Within mBEEF, the (010) surface of Sc6Zn5Sn (space group Cmmm) (21.3 Å film) is found to have a density of states N(E) averaged over approximately EF ± 0.2 eV of 0.924 states/eV per atom. A titanium substitutional on vanadium in monoclinic CaV2O6 (space group C2/c) (1/8 substitution) was studied in r2SCAN meta-GGA, where its calculated energy separation between the highest filled and lowest empty states equals 1.049 eV. Within r2SCAN meta-GGA, a sheet of PtTa2S6 (space group C2/m) (2 layers) is found to have a work function Φ of 5.65 eV. A 2D form of monoclinic Ta2ReS5Se (space group Cm) (2L) was studied in HISS+SOC (remark: doubtful), where its work function Φ equals 6.44 eV. the (10-11) rhombohedral Ta6V7 surface (space group R-3m) (8.5 Å thick layer) was studied in GGA-PBEsol, where its calculated VBM–CBM gap equals 0.00 eV. tetragonal Li2AgAsSe4 (space group I-42m) was studied in vdW-DF-C09, where its volume equals 24.3 Å³/atom. Within GGA-PBEsol, a gallium substitutional on copper (site 1 of 2) in kesterite Cu2ZnGeS4 (space group I-4) (1/8 substitution) (remark: doubtful: two programs disagree under PBEsol) is found to have an extinction coefficient κ (λ = 589 nm) of 0.796. Within GGA-PBEsol, a lead substitutional on zirconium (17-fold site) in hexagonal Zr5Ga3O (space group P6_3/mcm) (1/20 substitution) is found to have a density of states N(E) averaged over approximately EF ± 0.4 eV of 0.619 states/eV per atom. A film, in (100) orientation, of Ir2CoNi (≈7-Å-thick layer) was studied in r2SCAN meta-GGA, where its density of states N(E) averaged over approximately EF ± 0.2 eV equals 1.044 states/eV per atom, its spin polarisation in the vicinity of the Fermi level equals -26.08 % and its largest single-site spin moment (m_max) equals 2.121 μ_B. Within rev-vdW-DF2, the neutral platinum vacancy in tetragonal Ir3Pt (space group P4/mmm) (periodic cell with 48 atoms) is found to have a density of states N(E) averaged over approximately EF ± 0.4 eV of 1.061 states/eV per atom. Sb substituting for Se (4-fold site) in PbCd3Se2Te2 (space group Cm) (1 in 8) was studied in HSE06 hybrid DFT (remark: doubtful: a missing or small moment may come from starting with too little spin, or none), where its calculated width of the largest electronic gap close to EF equals 0.697 eV, its calculated energy separation between the highest filled and lowest empty states equals 0.000 eV, its net spin magnetisation per cell equals 0.000 μ_B and its largest single-site spin moment (m_max) equals 0.000 μ_B. The neutral barium vacancy in tetragonal Ba2Au (space group I4/mmm) (27-atom host supercell, Ba-rich regime) was studied in GGA-PBEsol, where its ΔEf equals 1.12 eV.